Simulation summary

Crystal & Case & Theory & Shortest Zr-Ru distance from the solute [Å] & Bader charge of the Zr solute [e] & Voronoi volume of the Zr solute [Å³] \\
\hline
hcp Ru (20$\bar{2}$1)[1$\bar{2}$10] symmetric tilt grain boundary containing Zr & most stable site, one solute atom per 0.72 nm² & r2SCAN & 2.73 & 1.62 & 15.6 \\